Cd₂SSe (space group P4/mmm, no. 123), (110) face, t_film = 8.3 Å by PET-MAD-S 1.6 (machine-learned potential) → E_surf 0.3 J m⁻²
Heusler Ni2MnSn (space group Fm-3m), (110) surface, 8.6 Å film by GGA-PBE → mean nearest-neighbour distance 2.543 angstrom, slab thickness between the outermost nuclei 7.036 angstrom, shortest nearest-neighbor distance 2.491 angstrom
Y2C electride (space group R-3m), (11-20) surface, 7.1 Å film by r²SCAN+rVV10 (remark: doubtful: it includes the strain energy of another functional's geometry) → E_surf 1.5 J m⁻²
CoPd3Ni2 (space group C2/m), (100) surface, 12.8 Å film by PET-OMat-S (machine-learned potential) → E_surf 1.4 J m⁻²
NaCuAs (space group P6₃/mmc, no. 194), neutral Cu-on-Na antisite, 24-atom simulation cell by GGA-PBE → average outward displacement of the defect's nearest neighbors -0.002 angstrom, largest displacement magnitude among host-lattice atoms 0.364 angstrom
NaV3O8 (space group P21/m), neutral O vacancy (site 1 of 8), 48-atom cell, from the pure elements by RPBE (remark: doubtful: it includes the strain energy of another functional's geometry) → formation energy E_f 3.6 eV
MoVS₄ (space group P-3m1, no. 164), P-on-S substitution (site 3 of 4), 4.17% P-doped by PBE+D3(BJ) → average DOS within approximately ±0.4 eV of the Fermi level 0.312 states/eV per atom, spin polarization around the Fermi energy -8.26 %, total spin magnetic moment of the cell 4.453 Bohr magnetons, maximum local spin moment 0.681 Bohr magnetons
Al₆AgAu (space group P4/mmm, no. 123) by MACE-MPA-0 (machine-learned potential) → mean atomic volume 16 Å^3/atom